DFT results

La2AuCu (space group Fm-3m); BEEF-vdW; formation energy: -0.48 eV atom⁻¹